Calculated properties

Al(hfac) adsorbed on Rh(211), hfac: hexafluoroacetylacetonate by rev-vdW-DF2 (remark: this method missed its lab check) -> formation energy referenced to solid Al and gas-phase H₂O, CH₄, HF and H₂ 4.79 eV
nitrogen substituting for oxygen in amorphous indium gallium zinc oxide (In:Ga:Zn = 3:2:1), site-averaged, E_F at the CBM, relative to ½N₂ and ½O₂ by HISS (remark: a learned potential made the glass; not checked against measurements, and a related check on crystals missed; a single hole may be bound too weakly) -> defect formation energy, q = 0 4.75 eV
F_O defect in amorphous InGaZnO₄ with a low mass density of 5.24 g cm⁻³, host O site (original neighbors: Ga 1.82 Å, Zn 1.90 Å, In 2.11 Å), Fermi level: CBM, references: 1/2 F₂, 1/2 O₂ by DD-PBE0 (remark: a learned potential made the glass; not checked against measurements; one site in one model) -> defect formation energy, q = +1 -0.06 eV, defect formation energy, q = -1 -0.49 eV
adsorbed Mo(NH₃)(OH) on β-phase Mo₂N(001) with a mixed Mo–N termination by optB88-vdW//rev-vdW-DF2 (remark: the same calculation in rev-vdW-DF2 missed its lab check) -> E_f (vs. Mo(s), NH₃(g), H₂O(g), H₂(g)) -1.04 eV
CH3O adsorbed on Mo(110) precovered with 6.2 Br per nm², 1.12 nm² cell by rev-vdW-DF2 (remark: this method missed its lab check on clean surfaces) -> formation energy referenced to gas-phase CH₄, H₂O and H₂ -0.35 eV, adsorption energy relative to that on the clean surface (positive = destabilized) 0.18 eV
B(ads) as an atomic adsorbate on Si-terminated NbSi₂(10-12) by r2SCAN+rVV10//rev-vdW-DF2 (remark: the same calculation in rev-vdW-DF2 missed its lab check) -> formation energy referenced to gas-phase BH₃ and H₂ -1.17 eV
oxygen interstitial defect in amorphous In-Ga-Zn oxide of metal composition In:Ga:Zn = 1:3:2, site hosting a peroxide anion at net defect charge 0, cation–O distances 1.89 Å (Ga) and 2.13 Å (In) for one atom, 1.93 Å (Ga) and 2.55 Å (In) for the other, electron chemical potential at the CBM, ½O₂ reference state by DFT (r2SCAN) (remark: a learned potential made the glass; not checked against measurements, and a related check on crystals missed; a single hole may be bound too weakly; one site in one model) -> defect formation energy, q = -1 0.14 eV
interstitial H near the interface of amorphous Al2O3 on amorphous InGaZn4O7, 1.5 Å into the amorphous Al2O3 from interface 2, bonded to 1 O at charge +1, bonded to 2 Al at charge -1, Fermi level at the VBM of amorphous InGaZn4O7, against H2 molecules by HISS (remark: one site in one model; its depth differs with its charge; not checked against measurements) -> formation energy (q = +1) -3.55 eV